First-principles data

We ran rev-vdW-DF2 on an ordered monolayer of the alcohol C18H38O (R-OH → RO* + H*, R = octadecyl, H* on a surface anion) on bare AlN(10-10) (4.32 molecules per nm², 2 per cell) (remark: this kind of calculation missed its lab check) and found that its monolayer thickness d between the uppermost atoms of the uncoated substrate and of the molecules, neglecting H is 18.4 Å.